Ca2Ga2Sn2O9 [Pbcn, no. 60]; r2SCAN meta-GGA; ratio of bulk modulus to shear modulus: 2.14; longitudinal wave velocity: 6.26 km/s; shear sound velocity: 3.36 km/s; mean sound velocity vm: 3.75 km/s; Debye temperature: 479 K; glass limit of κ_lat: 1.3 W/mK
CaNi2(VO)2(PO4)4 [Pmc2_1, no. 26]; r2SCAN+U; magnetic polarization J: 0.14 T
La2Rh2Pd [Immm, no. 71]; r2SCAN meta-GGA; worst-axis resistivity scaling figure of merit ρ0 × λ: 60.4 ×10⁻¹⁶ Ω m²
Ba2YScO5 [Cmc21]; r2SCAN meta-GGA; incompressibility: 73 GPa
Ti3Zn2Ga [Cmmm, no. 65]; r2SCAN meta-GGA; shear modulus μ: 65.5 GPa; modulus of elasticity: 166 GPa; Poisson ratio: 0.27; D_calc: 6.16 g/cm³; bulk modulus under hydrostatic loading: 118 GPa; universal elastic anisotropy index: 1.7
Rb4FeSbCl12 [P4/mmm]; r2SCAN+U+rVV10; ⟨V_Bader⟩(Rb): 26.9 Å³; ⟨V_Bader⟩(Fe): 9.1 Å³; ⟨V_Bader⟩(Sb): 12.2 Å³; ⟨V_Bader⟩(Cl): 30.1 Å³
Sc2Ga3 [Fdd2, no. 43]; r2SCAN meta-GGA; 44 component of the elastic stiffness tensor in Voigt notation: 58.8 GPa; 55 component of the elastic stiffness tensor in Voigt notation: 59.8 GPa; 66 component of the elastic stiffness tensor in Voigt notation: 41.4 GPa
KOsOCl4 [C2/m]; r2SCAN+rVV10; effective electron mass at 4° to the a direction: 4.1 m_e; electron effective mass at 4° from c*: 13 m_e; me*[010]: 21 m_e